Simulation summary

Crystal  Space group  System  Theory  Local spin population from Voronoi analysis [electrons]
4H-SiC  P63mc  Be on Si's site next to Ti on Si's site, 4H polytype, charge -1, spin 1/2, on the hexagonal site of Si and the quasi-cubic site of Si, about C1 symmetry, nucleus: Ti with 4 C at 1.95 to 2.06 Å, part of the defect, 4.42 Å from the atom with the most spin  DD-PBE0 on HSE06 geometries  0.016